Simulation summary

InGaZnO₄ quenched into the amorphous state at 270 K ps⁻¹, Zn atom (bonded to 5 O; to 6 O without the defect; 3.98 Å from the defect) at interstitial H (charge -1; as H on metal; nearest metals Zn at 1.7 Å, In at 1.9 Å, Zn at 2.6 Å, Ga at 2.8 Å and Ga at 3.0 Å) by r2SCAN (remark: not checked against measurements; a learned potential made the glass; usually not the lowest form at this charge; without the cell's charged background, about 0.2 eV higher per unit of positive charge; with the core hole its sign may differ) -> initial-state Zn 1s binding-energy shift (relative to its element's mean in the defect-free film) -0.16 eV, initial-state Zn 1s binding-energy shift (relative to the same atom without the defect) -0.12 eV
H-capped silicon (100)-(2×1) surface, one H on each atom of the dimers, reaction Si-H* + Ru(dmpd)2 → Si-Ru(dmpd)* + Hdmpd (with further changes of bonds; Ru(dmpd)2 = bis(2,4-dimethylpentadienyl)ruthenium), 1.18 nm² cell by HSE06-D3(BJ)//r2SCAN+rVV10 (remark: not checked against measurements) -> reaction energy (from the separated reactants to the adsorbed products) -0.82 eV
pristine Co(0001), ordered monolayer of the thiol C4H10S (R-SH → RS* + ½ H2, R = butyl), 5.44 molecules per nm², 2 per cell by r2SCAN+rVV10 on rev-vdW-DF2 geometries (remark: not checked against measurements) -> reaction energy per molecule (from the uncoated surface and the gas, negative if favourable) -2.01 eV, work function of the uncoated surface 5.11 eV
reaction NH* + O* → OH* + N* on N-terminated ε-TaN(10-11) by rev-vdW-DF2 (remark: this method missed its lab check; a much lower path may exist) -> activation barrier from the separately adsorbed reactants 2.12 eV
CrB-type ZrAl (Cmcm), averaged over orientations, single crystal with fully diffuse surfaces by PBEsol + a Boltzmann size-effect model (remark: not checked against measurements; its bulk resistivity comes from a calculation that missed its lab check) -> square-wire resistivity at 295 K (5 nm wide) 79.0 μΩ cm, square-wire resistivity at 295 K (10 nm wide) 60.3 μΩ cm, square-wire resistivity at 295 K (20 nm wide) 51.2 μΩ cm, square-wire resistivity at 295 K (50 nm wide) 46.2 μΩ cm
polar o-phase (Pca21) Hf₀.₅Zr₀.₅O₂ (101) film with 8 layers of metal ions and vacuum on both sides, polar axis c, Hf and Zr in alternate planes, 1×2 cell, with 1 × (F⁻ added on the positive face and O replaced by F on the negative face) per 74 Å² cell by r2SCAN+rVV10 (remark: not checked against measurements) -> mean cation Bader charge in cation layer 7 (counted from the polarization's positive face) 2.67 e, mean cation Bader charge in cation layer 8 (counted from the polarization's positive face) 2.61 e
GaAs, I_As by HSE06 + a hydrogenic model with r2SCAN's band mass (remark: spin-orbit coupling matters here, and is left out) -> transition level above valence band (+2/+1) 1.33 eV, transition level below conduction band (+2/+1) 0.02 eV, transition level above valence band (+1/0) 1.36 eV, transition level below conduction band (+1/0) 0.00 eV
Li + Cl system (two neutral atoms in free space), lowest electronic state found, relative to the separate atoms by scalar-relativistic CCSD(T) (remark: not checked against measurements) -> interaction energy (1.5 Å apart) -2.070 eV